PET-OMat-S (machine-learned potential) gives orthorhombic In$_{3}$AsSbP [No. 36] (remark: doubtful: the cell and its end members may not have kept one structure) a ΔH$_{mix}$ relative to In$_{3}$AsSb$_{2}$ (Cmc21) and In$_{3}$AsP$_{2}$ (Cmc21) of 16.42 meV atom⁻¹.